Computed values

formula	symmetry	functional	interband ε2 (3 eV)	interband ε2 (5 eV)
monoclinic Y3Ni4In7 intermetallic	No. 12	r2SCAN meta-GGA	13	8.8